First-principles data

formula	symmetry	case	theory	remark	DOS near EF (about ±0.4 eV) [states/eV per atom]
HfNb2Ni6Ga3	Immm	-	HISS	-	0.405
HfIn2Ti5	Cmmm	-	r2SCAN+D3(BJ)-ATM	doubtful: the average over energy may be far from the value at the Fermi level itself, and can even change the other way	0.980
YTiB4	Pmmm	1 + 1 superlattice	DFT-HSE06	-	0.183
AlAs2Ga2N	Cm	-	TM	-	0.089